PBE+D3(BJ) predicts that HfPtSe4 (No. 10) has a shear modulus (Hill average) of 22.62 GPa, a Young's modulus (Hill average) of 56.87 GPa and a Poisson's ratio (Hill average) of 0.257.

MACE-MPA-0 (machine-learned potential) predicts that Mg2CdZnO4 (I4/mmm) has a shear modulus (Hill average) of 69.32 GPa, a Young's modulus (Hill average) of 179.1 GPa, a highest zone-centre vibration of the computed cell of 549.1 cm⁻¹ and an energy relative to the P4mm order with 29% unlike pairs of 17.50 meV/atom.

DFT-PBE predicts that ScAuSn (No. 216) (on the lattice of LuAuSn) has a shear modulus (Hill average) of 36.80 GPa, a Young's modulus (Hill average) of 92.49 GPa, an elastic constant C11 of 97.87 GPa, an elastic constant C12 of 46.01 GPa, an elastic constant C44 of 46.54 GPa and a Poisson's ratio (Hill average) of 0.257.

DFT-PBE gives ordered In0.5Ga0.5N (No. 115) a shear modulus (Hill average) of 71.70 GPa, a Young's modulus (Hill average) of 184.1 GPa, an elastic constant C11 of 260.1 GPa, an elastic constant C12 of 49.72 GPa and an elastic constant C13 of 114.4 GPa.